Calculated properties

r²SCAN run on GaAs, Mo interstitial migration, path: the lowest for long-range travel, charge 0 (remark: a change of spin could lower the barrier; this method missed its lab check) finished: migration volume (positive if pressure raises the barrier) = 18.8 Å³, slope of the migration barrier with tensile biaxial strain in the (001) plane (minimum over orientations) = -115 meV/%, slope of the migration barrier with tensile biaxial strain in the (001) plane (maximum over orientations) = -62 meV/%, slope of the migration barrier with tensile strain under uniaxial stress along [110] (minimum over orientations) = -71 meV/%, slope of the migration barrier with tensile strain under uniaxial stress along [110] (maximum over orientations) = -5 meV/%